DFT results

- In4S3 in No. 12, temperature: 600, bands: hse06, carriers: holes, doping: 19: AMSET without the carriers' screening of phonons (r²SCAN's bands fitted to HSE06's, with spin-orbit coupling) S (AMSET, p = 10¹⁹ cm⁻³, T = 600 K) 342 μV K⁻¹, AMSET-calculated p-type power factor maximized over carrier concentration at 600 K 2.1 μW/(cm K²), (S²σ)_max for hole doping along the highest-PF axis (AMSET, T = 600 K) 2.5 μW/(cm K²), p-type power factor anisotropy at 600 K (AMSET, best-axis peak over worst-axis value at the same doping) 2.4, ZT_max (p-type, T = 600 K, κph assumed) 0.12
- K2TlGaSn4 in No. 9, temperature: 600, bands: hse06, carriers: holes, doping: 19: AMSET without the carriers' screening of phonons (r²SCAN's bands fitted to HSE06's, with spin-orbit coupling) S (AMSET, p = 10¹⁹ cm⁻³, T = 600 K) 338 μV K⁻¹, AMSET-calculated p-type power factor maximized over carrier concentration at 600 K 46.5 μW/(cm K²), (S²σ)_max for hole doping along the highest-PF axis (AMSET, T = 600 K) 71.6 μW/(cm K²), p-type power factor anisotropy at 600 K (AMSET, best-axis peak over worst-axis value at the same doping) 2.4, ZT_max (p-type, T = 600 K, κph assumed) 1.35
- CuAuGaAlTe4 in I-4, temperature: 600, bands: hse06, carriers: holes, doping: 19: AMSET without the carriers' screening of phonons (r²SCAN's bands fitted to HSE06's, with spin-orbit coupling) S (AMSET, p = 10¹⁹ cm⁻³, T = 600 K) 354 μV K⁻¹, AMSET-calculated p-type power factor maximized over carrier concentration at 600 K 23.8 μW/(cm K²), (S²σ)_max for hole doping along the highest-PF axis (AMSET, T = 600 K) 23.9 μW/(cm K²), p-type power factor anisotropy at 600 K (AMSET, best-axis peak over worst-axis value at the same doping) 1.0, ZT_max (p-type, T = 600 K, κph assumed) 0.82
- AuAlSnTe4 in No. 82, temperature: 600, bands: hse06, carriers: holes, doping: 19: AMSET without the carriers' screening of phonons (r²SCAN's bands fitted to HSE06's, with spin-orbit coupling) S (AMSET, p = 10¹⁹ cm⁻³, T = 600 K) 385 μV K⁻¹
- AuAlGeSe4 in No. 82, temperature: 600, bands: hse06, carriers: holes, doping: 19: AMSET without the carriers' screening of phonons (r²SCAN's bands fitted to HSE06's, with spin-orbit coupling) S (AMSET, p = 10¹⁹ cm⁻³, T = 600 K) 543 μV K⁻¹, AMSET-calculated p-type power factor maximized over carrier concentration at 600 K 12.3 μW/(cm K²), (S²σ)_max for hole doping along the highest-PF axis (AMSET, T = 600 K) 13.7 μW/(cm K²), p-type power factor anisotropy at 600 K (AMSET, best-axis peak over worst-axis value at the same doping) 1.4, ZT_max (p-type, T = 600 K, κph assumed) 0.57
- CdSb2 in No. 14: AMSET without the carriers' screening of phonons (r²SCAN's bands fitted to HSE06's, with spin-orbit coupling) S (AMSET, p = 10¹⁹ cm⁻³, T = 600 K) 309 μV K⁻¹, intrinsic hole–polar-phonon scattering rate at 600 K 41.0 per ps
- CsNbWTe4 in Pbcm, temperature: 600, bands: hse06, carriers: holes, doping: 19: AMSET without the carriers' screening of phonons (r²SCAN's bands fitted to HSE06's, with spin-orbit coupling) S (AMSET, p = 10¹⁹ cm⁻³, T = 600 K) 348 μV K⁻¹, AMSET-calculated p-type power factor maximized over carrier concentration at 600 K 7.2 μW/(cm K²), (S²σ)_max for hole doping along the highest-PF axis (AMSET, T = 600 K) 11.2 μW/(cm K²), p-type power factor anisotropy at 600 K (AMSET, best-axis peak over worst-axis value at the same doping) 552.6, ZT_max (p-type, T = 600 K, κph assumed) 0.37
- CsCuO2 in Cmcm, temperature: 600, bands: hse06, carriers: holes, doping: 19: AMSET without the carriers' screening of phonons (r²SCAN's bands fitted to HSE06's, with spin-orbit coupling) S (AMSET, p = 10¹⁹ cm⁻³, T = 600 K) 582 μV K⁻¹, AMSET-calculated p-type power factor maximized over carrier concentration at 600 K 2.0 μW/(cm K²), (S²σ)_max for hole doping along the highest-PF axis (AMSET, T = 600 K) 5.1 μW/(cm K²), p-type power factor anisotropy at 600 K (AMSET, best-axis peak over worst-axis value at the same doping) 12.3, ZT_max (p-type, T = 600 K, κph assumed) 0.11